Calculated properties

r2SCAN run on Co3GeMn2 (P-3m1) finished: electrons per atom (filled shells, Ge 4p) = 3.3, band centre from the Fermi level (filled shells, Ge 4p) = -4.52 eV
r2SCAN+rVV10 run on AmRbSe4 (P4/nbm) finished: energy of formation = -1.2 eV/atom